DFT results

r²SCAN predicts that a (110)-oriented intermetallic HfFePtAl surface [F-43m, No. 216] (6.6 Å thick) has a spin polarisation near the Fermi level of -29.56 % and a largest spin moment on one atom of 2.689 μB. LDA (VWN) predicts that a (110)-oriented gadolinium phosphide surface [Fm-3m, No. 225] (10.0 Å thick) (remark: doubtful) has a spin polarisation near the Fermi level of 3.55 %.